orthorhombic ordered Sn$_{0.5}$Si$_{0.25}$Ge$_{0.25}$O$_2$ (Immm) was studied in r2SCAN+rVV10, where its SnSiO$_4$–SnGeO$_4$ mixing energy (Cmmm endmembers as reference) equals 3.187 meV per atom. A Sn-for-Al substitution (SnAl) (site 3 of 4) in trigonal ordered AlSe$_{0.75}$S$_{0.25}$ (P3m1) (1 in 16) was studied in r2SCAN+D3(BJ) (remark: doubtful), where its energy of substitution equals 1.79 eV. Pb2SeS (P4/mmm) was studied in MACE-MPA-0 (machine-learned potential), where its volume per atom equals 28.8 Å3/atom. A 2D form of monoclinic Nb1 Se4 W1 (Cm) (3 layers) was studied in r2SCAN+SOC, where its vacuum work function equals 5.55 eV. Within LDA, a neutral N monovacancy (VN) (next to 6 Al) in cubic ordered Al$_{0.75}$Ga$_{0.25}$N (Pm$\bar{3}$m) (32-atom cell, from the pure elements) (remark: doubtful: it includes the strain energy of another functional's geometry) is found to have a ΔE$_f$ of 6.17 eV. A 2D form of rhombohedral B4 N3 P1 (R$\bar{3}$m) (2 layers) was studied in PBE+D3(BJ), where its calculated energy band gap equals 2.80 eV. Within optB86b-vdW, a 2D form of trigonal S1 Se1 Si1 (P3m1) (2 layers) is found to have a calculated minimum vertical band gap of 1.199 eV. Within PBEsol, AlInGa2Zn2O8 (Pm) is found to have an electron band mass of 0.22 m₀. Within PBE, a neutral Ta monovacancy (VTa) in orthorhombic ordered TaSi$_{0.5}$Ge$_{0.5}$ (Imm2) (32-atom cell) is found to have a DOS near E$_F$ (about ±0.4 eV) of 0.493 states/eV per atom. A (110) slab of cubic indium nitride (F$\bar{4}$3m) (10.6 Å film) was studied in HSE06, where its calculated energy band gap equals 1.11 eV. Measurements on bulk InN (zincblende, F-43m) find a band gap of 0.61 eV (direct). A (11$\bar{2}$0) slab of rhombohedral As1 Br1 Co1 Zn1 (R3m) (3.5 Å film) was studied in PBEsol, where its vacuum work function equals 4.62 eV. Within PBE, a slab model of the (100) surface of Co1 Ni3 Pt2 (about 13 Å thick (on the ordered crystal's own axes)) is found to have a DOS near E$_F$ (about ±0.2 eV) of 1.393 states/eV per atom, a DOS spin polarization near E$_F$ of -70.83 % and a largest atomic spin magnetic moment of 2.047 μ_B.